According to PBE0@PBE, LaYHf2O7 (space group Imma) (+0.5% biaxial strain in the (100) plane) has a computed direct gap E_g,dir of 6.226 eV.
At the GGA-PBE level, platinum (space group Fm-3m) shows a density ρ of 20.74 g cm⁻³, a mean nearest-neighbor separation of 2.806 angstrom, a cell parameter a of 3.968 angstrom and a mean distance d_avg of the 12 nearest atoms from the Pt site of 2.806 angstrom. In the lab, it shows a density of 21.5 g/cm³ (fc cubic, 293 K) and a = 3.916 Å (fcc, 293 K).
At the PBE+D3(BJ) level, NbSSe (space group P-6m2) (under biaxial strain of -1.5% in the (0001) plane) (remark: doubtful) shows an electronic DOS in a window of about ±0.4 eV centered on the Fermi energy of 0.687 states/eV per atom.
According to SevenNet-l3i5 (machine-learned potential), NiPt (space group Pmmn) has a cell volume per atom of 13 Å³/atom.
According to MACE-MPA-0 (machine-learned potential), HfZrAlN3 (space group P3m1) has an elastic tensor component C44 of 103.1 GPa, a Poisson's ratio (Voigt–Reuss–Hill average) of 0.294, a longitudinal acoustic velocity (polycrystalline average) of 6.545 km s⁻¹, a transverse wave speed c_T in a polycrystalline solid of 3.532 km s⁻¹ and a θ_D from elastic constants of 528.0 K.
According to GGA-PBE, ordered Zn0.5Hg0.5S0.5Te0.5 (space group R3m) has a softest optical mode frequency at q = 0 (negative if unstable) of 29.19 cm-1.
According to GW (G0W0@PBE), 2H-NbLiS2 has a computed band gap E_g of 1.1 eV.
According to TPSS, Mg3Zn5O8 (space group Pm) (+2% uniaxial strain along [001]) has a computed direct gap E_g,dir of 1.703 eV.
At the PBE+D3(BJ) level, TaZr2HfSe8 (space group P2/m) (-1.2% uniaxial deformation along [001]) shows a computed band gap E_g of 0.0 eV.
At the GGA-PBE level, In3Cd2RhCe (space group P-4m2) shows a magnetization M of 0.1 μB/atom.
According to MACE-MPA-0 (machine-learned potential), Pd4GeSi3 (space group Pm) has a softest optical mode frequency at q = 0 (negative if unstable) of 78.56 cm-1.
According to PET-MAD-S 1.6 (machine-learned potential), In4AsN3 (space group P-43m) (+2.25% uniaxial deformation along [111]) (remark: without LO-TO splitting) has an ω_max(Γ) of 476 cm-1.